At the DFT-LDA level, layered hexagonal (held flat) AlN with Sc on 16.7% of the cation sites (clamped to the wurtzite phase's (0001) plane at -3% biaxial strain, one quasi-random Al40Sc8N48 cell) (remark: not checked against measurements) shows an energy referenced to the wurtzite film of 552.0 meV per formula unit. At the DFT (PBEsol) level, AlN in the flat-layer P6_3/mmc-type hexagonal structure (planarity imposed), with Mg on 25% and Ta on 12.5% of cation sites (on a wurtzite-phase (0001) template at -2% epitaxial strain, single quasirandom Al₃₀Mg₁₂Ta₆N₄₈ supercell) (remark: not checked against measurements) shows an energy referenced to the wurtzite film of 339.5 meV per formula unit. According to DFT-LDA, layered h-ZnO (constrained to planar sheets) (epitaxial constraint: wurtzite-phase (0001), biaxial strain +1%) (remark: not checked against measurements) has an energy referenced to the wurtzite film of 214.3 meV per formula unit. According to HSE06 on r2SCAN+rVV10 geometries, indium-doped AlN, hexagonal BN-like polymorph with planarity enforced, 16.7% cation-site doping (on a wurtzite-phase (0001) template at +1% epitaxial strain, single quasirandom Al₄₀In₈N₄₈ supercell) (remark: not checked against measurements) has an energy referenced to the wurtzite film of 432.5 meV per formula unit. According to DFT (PBEsol), layered hexagonal (held flat) Al0.75Sc0.25N with Ga on 16.7% of the cation sites (clamped to the wurtzite phase's (0001) plane at +2% biaxial strain, one quasi-random Al28Sc12Ga8N48 cell) (remark: not checked against measurements) has an energy referenced to the wurtzite film of 172.3 meV per formula unit. At the r2SCAN+rVV10 level, magnesium-doped ZnO, hexagonal BN-like polymorph with planarity enforced, 50% cation-site doping (on a wurtzite-phase (0001) template at +1% epitaxial strain, single quasirandom Zn₂₄Mg₂₄O₄₈ supercell) (remark: not checked against measurements) shows an energy referenced to the wurtzite film of 115.0 meV per formula unit. At the r2SCAN+rVV10 level, indium-doped GaN, hexagonal BN-like polymorph with planarity enforced, 33.3% cation-site doping (on a wurtzite-phase (0001) template at -2% epitaxial strain, single quasirandom Ga₃₂In₁₆N₄₈ supercell) (remark: not checked against measurements) shows an energy referenced to the wurtzite film of 610.6 meV per formula unit. At the DFT-LDA level, layered hexagonal (held flat) Al0.75Sc0.25N with Y on 8.33% of the cation sites (clamped to the wurtzite phase's (0001) plane at +2% biaxial strain, one quasi-random Al32Sc12Y4N48 cell) (remark: not checked against measurements) shows an energy referenced to the wurtzite film of 115.9 meV per formula unit. According to DFT (r2SCAN), boron-doped GaN, hexagonal BN-like polymorph with planarity enforced, 8.33% cation-site doping (on a wurtzite-phase (0001) template at 0% epitaxial strain, single quasirandom Ga₄₄B₄N₄₈ supercell) (remark: not checked against measurements) has an energy referenced to the wurtzite film of 470.1 meV per formula unit. According to DFT (PBEsol), layered hexagonal (held flat) GaN with La on 16.7% of the cation sites (clamped to the wurtzite phase's (0001) plane at +3% biaxial strain, one quasi-random Ga40La8N48 cell) (remark: not checked against measurements) has an energy referenced to the wurtzite film of 336.0 meV per formula unit. According to DFT-LDA, layered hexagonal (held flat) AlN with Sc on 33.3% of the cation sites (clamped to the wurtzite phase's (0001) plane at -2% biaxial strain, one quasi-random Al32Sc16N48 cell) (remark: not checked against measurements) has an energy referenced to the wurtzite film of 325.5 meV per formula unit. At the HSE06 on r2SCAN+rVV10 geometries level, layered hexagonal (held flat) AlN with Lu on 8.33% of the cation sites (clamped to the wurtzite phase's (0001) plane at +1% biaxial strain, one quasi-random Al44Lu4N48 cell) (remark: not checked against measurements) shows an energy referenced to the wurtzite film of 330.7 meV per formula unit. At the DFT (PBEsol) level, lutetium-doped AlN, hexagonal BN-like polymorph with planarity enforced, 16.7% cation-site doping (on a wurtzite-phase (0001) template at +3% epitaxial strain, single quasirandom Al₄₀Lu₈N₄₈ supercell) (remark: not checked against measurements) shows an energy referenced to the wurtzite film of 156.6 meV per formula unit. According to HSE06 on r2SCAN+rVV10 geometries, scandium-doped GaN, hexagonal BN-like polymorph with planarity enforced, 50% cation-site doping (on a wurtzite-phase (0001) template at +3% epitaxial strain, single quasirandom Ga₂₄Sc₂₄N₄₈ supercell) (remark: not checked against measurements) has an energy referenced to the wurtzite film of 67.6 meV per formula unit. According to HSE06 on r2SCAN+rVV10 geometries, lanthanum-doped Al₀.₆₇Sc₀.₃₃N, hexagonal BN-like polymorph with planarity enforced, 16.7% cation-site doping (on a wurtzite-phase (0001) template at -3% epitaxial strain, single quasirandom Al₂₄Sc₁₆La₈N₄₈ supercell) (remark: not checked against measurements) has an energy referenced to the wurtzite film of 372.3 meV per formula unit. According to DFT (PBEsol), layered hexagonal (held flat) AlN with Gd on 8.33% of the cation sites (clamped to the wurtzite phase's (0001) plane at +3% biaxial strain, one quasi-random Al44Gd4N48 cell) (remark: not checked against measurements) has an energy referenced to the wurtzite film of 189.6 meV per formula unit. According to DFT (r2SCAN), yttrium-doped GaN, hexagonal BN-like polymorph with planarity enforced, 33.3% cation-site doping (on a wurtzite-phase (0001) template at +2% epitaxial strain, single quasirandom Ga₃₂Y₁₆N₄₈ supercell) (remark: not checked against measurements) has an energy referenced to the wurtzite film of 256.3 meV per formula unit. At the HSE06 on r2SCAN+rVV10 geometries level, layered hexagonal (held flat) AlN with La on 8.33% of the cation sites (clamped to the wurtzite phase's (0001) plane at +1% biaxial strain, one quasi-random Al44La4N48 cell) (remark: not checked against measurements) shows an energy referenced to the wurtzite film of 377.9 meV per formula unit. According to DFT-LDA, layered hexagonal (held flat) GaN with Sc on 8.33% of the cation sites (clamped to the wurtzite phase's (0001) plane at +2% biaxial strain, one quasi-random Ga44Sc4N48 cell) (remark: not checked against measurements) has an energy referenced to the wurtzite film of 408.8 meV per formula unit. According to DFT-LDA, magnesium-doped ZnO, hexagonal BN-like polymorph with planarity enforced, 66.7% cation-site doping (on a wurtzite-phase (0001) template at 0% epitaxial strain, single quasirandom Mg₃₂Zn₁₆O₄₈ supercell) (remark: not checked against measurements) has an energy referenced to the wurtzite film of 135.3 meV per formula unit. At the HSE06 on r2SCAN+rVV10 geometries level, magnesium-doped ZnO, hexagonal BN-like polymorph with planarity enforced, 33.3% cation-site doping (on a wurtzite-phase (0001) template at +2% epitaxial strain, single quasirandom Zn₃₂Mg₁₆O₄₈ supercell) (remark: not checked against measurements) shows an energy referenced to the wurtzite film of 135.7 meV per formula unit. At the DFT-LDA level, lutetium-doped GaN, hexagonal BN-like polymorph with planarity enforced, 8.33% cation-site doping (on a wurtzite-phase (0001) template at -1% epitaxial strain, single quasirandom Ga₄₄Lu₄N₄₈ supercell) (remark: not checked against measurements) shows an energy referenced to the wurtzite film of 567.8 meV per formula unit. At the DFT-LDA level, AlN in the flat-layer P6_3/mmc-type hexagonal structure (planarity imposed), with Mg on 16.7% and Ta on 8.33% of cation sites (on a wurtzite-phase (0001) template at -3% epitaxial strain, single quasirandom Al₃₆Mg₈Ta₄N₄₈ supercell) (remark: not checked against measurements) shows an energy referenced to the wurtzite film of 536.2 meV per formula unit. According to DFT (r2SCAN), lanthanum-doped AlN, hexagonal BN-like polymorph with planarity enforced, 16.7% cation-site doping (on a wurtzite-phase (0001) template at +2% epitaxial strain, single quasirandom Al₄₀La₈N₄₈ supercell) (remark: not checked against measurements) has an energy referenced to the wurtzite film of 349.1 meV per formula unit. At the HSE06 on r2SCAN+rVV10 geometries level, yttrium-doped Al₀.₆₇Sc₀.₃₃N, hexagonal BN-like polymorph with planarity enforced, 8.33% cation-site doping (on a wurtzite-phase (0001) template at +2% epitaxial strain, single quasirandom Al₂₈Sc₁₆Y₄N₄₈ supercell) (remark: not checked against measurements) shows an energy referenced to the wurtzite film of 115.9 meV per formula unit. At the r2SCAN+rVV10 level, lutetium-doped AlN, hexagonal BN-like polymorph with planarity enforced, 33.3% cation-site doping (on a wurtzite-phase (0001) template at +2% epitaxial strain, single quasirandom Al₃₂Lu₁₆N₄₈ supercell) (remark: not checked against measurements) shows an energy referenced to the wurtzite film of 203.1 meV per formula unit. According to DFT (r2SCAN), scandium-doped GaN, hexagonal BN-like polymorph with planarity enforced, 33.3% cation-site doping (on a wurtzite-phase (0001) template at +2% epitaxial strain, single quasirandom Ga₃₂Sc₁₆N₄₈ supercell) (remark: not checked against measurements) has an energy referenced to the wurtzite film of 226.1 meV per formula unit. According to r2SCAN+rVV10, gallium-doped Al₀.₆₇Sc₀.₃₃N, hexagonal BN-like polymorph with planarity enforced, 8.33% cation-site doping (on a wurtzite-phase (0001) template at +1% epitaxial strain, single quasirandom Al₂₈Sc₁₆Ga₄N₄₈ supercell) (remark: not checked against measurements) has an energy referenced to the wurtzite film of 183.5 meV per formula unit. According to r2SCAN+rVV10, yttrium-doped GaN, hexagonal BN-like polymorph with planarity enforced, 16.7% cation-site doping (on a wurtzite-phase (0001) template at -3% epitaxial strain, single quasirandom Ga₄₀Y₈N₄₈ supercell) (remark: not checked against measurements) has an energy referenced to the wurtzite film of 550.8 meV per formula unit. According to r2SCAN+rVV10, gadolinium-doped GaN, hexagonal BN-like polymorph with planarity enforced, 16.7% cation-site doping (on a wurtzite-phase (0001) template at -2% epitaxial strain, single quasirandom Ga₄₀Gd₈N₄₈ supercell) (remark: not checked against measurements) has an energy referenced to the wurtzite film of 533.3 meV per formula unit. According to DFT (r2SCAN), scandium-doped GaN, hexagonal BN-like polymorph with planarity enforced, 25% cation-site doping (on a wurtzite-phase (0001) template at -1% epitaxial strain, single quasirandom Ga₃₆Sc₁₂N₄₈ supercell) (remark: not checked against measurements) has an energy referenced to the wurtzite film of 440.7 meV per formula unit. According to DFT-LDA, boron-doped Al₀.₆₇Sc₀.₃₃N, hexagonal BN-like polymorph with planarity enforced, 8.33% cation-site doping (on a wurtzite-phase (0001) template at 0% epitaxial strain, single quasirandom Al₂₈Sc₁₆B₄N₄₈ supercell) (remark: not checked against measurements) has an energy referenced to the wurtzite film of 152.3 meV per formula unit.